DFT results

M'-YTaO4 (P2/c, #13) | PBEsol | ΔE relative to P-4m2 -206.9 meV atom⁻¹
ScAlN2 (P-4m2, #115) | HSE06 | calculated energy gap 3.3 eV
MgScS2I (I-4m2, #119), using the MgScSe2I cell parameters | r2SCANh | calculated energy gap 3.0 eV
TiSn3S6Se2 (Cm, #8) | PBEsol | cell parameter a 12.36 angstrom | cell parameter along the b axis 7.509 angstrom | unit cell dimension c 7.181 angstrom | density 4.511 g/cc | mean nearest-neighbor separation 2.504 angstrom | lattice parameter β (conventional cell) 123.6 deg
CuGaBr4 (P2/m), on the lattice of CuGaCl4 | r2SCAN+D3(BJ) | calculated direct band gap 0.297 eV
Cu2MnN2 (P-3m1, #164) | HSE06 | calculated energy gap 0.0 eV
alpha-Si3N4 (P31c), +1.6% biaxial strain in the (11-20) plane | PBE (remark: doubtful) | total energy per atom referenced to zero strain 7.468 meV atom⁻¹
CuSn3O4, 2D form, +6% in-plane uniaxial strain perpendicular to the shortest lattice vector, other dimensions fixed | PBEsol | mean density of states in a window of roughly ±0.2 eV centred on EF 0.230 states/eV per atom | DOS spin polarization near EF 1.52 % | largest single-site spin moment (m_max) 0.343 μB | total energy per atom referenced to zero strain 27.25 meV atom⁻¹ | in-plane uniaxial stress (+ tensile, − compressive) 4.002 N/m